Q: What does DFT-r2SCAN give for a (100) slab of monoclinic zirconium titanium nitride (ZrTi₄N) (C2/c) (top layer Zr, then Ti and, on the other side, top layer Ti, then Ti and N)?
A: The mean surface energy is 2.03 J/m² and the mean tensile surface stress averaged over directions is 1.7 N/m.

Q: What does DFT-r2SCAN give for the (100) surface of Y5MgZn4 (P4/mmm) (ending in 5 Y over MgZn4 and, on the other side, ending in MgZn4 over 5 Y)?
A: The mean surface energy is 1.32 J/m² and the mean tensile surface stress averaged over directions is 1.1 N/m.